We ran DFT (r2SCAN) on Bi$_{6}$Sb$_{4}$SeS [C2/m, No. 12] and found that its volumetric mass density is 8.428 g/cm³, its mean NN distance is 3.079 Å, its unit-cell edge length a is 7.724 Å, its cell length b is 12.86 Å, its c is 7.749 Å and its angle β between the conventional lattice vectors a and c is 108.5 °. When Ge4S6SeTe [R3m] is calculated with DFT (PBEsol), the volumetric mass density is 4.660 g/cm³, the mean NN distance is 2.454 Å, the unit-cell edge length a is 7.165 Å, the c is 16.58 Å and the mean Ge–neighbor distance (6 nearest neighbors) is 2.486 Å. When Pt$_{8}$Mo$_{2}$VNb [Fmmm, No. 69] is calculated with DFT (r2SCAN), the volumetric mass density is 17.32 g/cm³, the mean NN distance is 2.738 Å, the unit-cell edge length a is 5.516 Å, the cell length b is 7.881 Å, the c is 16.73 Å and the mean Nb–neighbor distance (12 nearest neighbors) is 2.778 Å. When Ni$_{6}$TiHf$_{4}$Mg [Imm2, No. 44] is calculated with DFT (r2SCAN), the volumetric mass density is 10.40 g/cm³, the mean NN distance is 2.589 Å, the unit-cell edge length a is 4.373 Å, the cell length b is 6.278 Å, the c is 13.24 Å and the mean Ti–neighbor distance (8 nearest neighbors) is 2.561 Å. We ran DFT (r2SCAN) on Cd$_{8}$SeTe$_{7}$ [Pmm2, No. 25] and found that its volumetric mass density is 5.644 g/cm³, its mean NN distance is 2.794 Å, its unit-cell edge length a is 4.604 Å, its cell length b is 9.211 Å, its c is 12.98 Å and its mean Cd–neighbor distance (4 nearest neighbors) is 2.818 Å. We ran DFT (r2SCAN) on Ni$_{3}$Cu$_{2}$Ag$_{4}$ [Cm, No. 8] and found that its volumetric mass density is 9.875 g/cm³, its mean NN distance is 2.524 Å, its unit-cell edge length a is 9.640 Å, its cell length b is 2.801 Å, its c is 9.759 Å and its angle β between the conventional lattice vectors a and c is 110.3 °. We ran DFT (r2SCAN) on TiVS4 [I41md] and found that its volumetric mass density is 3.402 g/cm³, its mean NN distance is 2.303 Å, its unit-cell edge length a is 8.184 Å, its c is 6.618 Å, its mean Ti–neighbor distance (6 nearest neighbors) is 2.395 Å and its mean V–neighbor distance (6 nearest neighbors) is 2.346 Å. When Ni$_{4}$PtFeMn$_{2}$ [Cmmm, No. 65] is calculated with DFT (r2SCAN), the volumetric mass density is 10.11 g/cm³, the mean NN distance is 2.535 Å, the unit-cell edge length a is 5.340 Å, the cell length b is 10.63 Å, the c is 3.446 Å and the mean Mn–neighbor distance (12 nearest neighbors) is 2.595 Å. When Pt$_{6}$NbTa [Pmm2, No. 25] is calculated with DFT (r2SCAN), the volumetric mass density is 19.20 g/cm³, the mean NN distance is 2.777 Å, the mean Ta–neighbor distance (12 nearest neighbors) is 2.802 Å and the mean Nb–neighbor distance (12 nearest neighbors) is 2.803 Å. We ran DFT (r2SCAN) on Bi$_{3}$AgTe$_{4}$ [I4/mmm, No. 139] and found that its volumetric mass density is 8.089 g/cm³, its mean NN distance is 3.108 Å, its unit-cell edge length a is 6.397 Å, its c is 12.49 Å and its mean Bi–neighbor distance (6 nearest neighbors) is 3.180 Å. We ran DFT (PBEsol) on Pb$_{2}$Fe$_{3}$Ge [P$\bar{6}$m2, No. 187] and found that its volumetric mass density is 10.46 g/cm³, its mean NN distance is 2.527 Å, its unit-cell edge length a is 5.348 Å, its c is 4.196 Å, its mean Ge–neighbor distance (6 nearest neighbors) is 2.522 Å and its mean Pb–neighbor distance (6 nearest neighbors) is 2.686 Å. We ran DFT (r2SCAN) on Zn$_{2}$Zr$_{3}$Hf$_{3}$O$_{2}$ [Cm, No. 8] and found that its volumetric mass density is 9.752 g/cm³, its mean NN distance is 2.372 Å, its unit-cell edge length a is 11.10 Å, its cell length b is 3.380 Å, its c is 8.825 Å and its angle β between the conventional lattice vectors a and c is 90.05 °.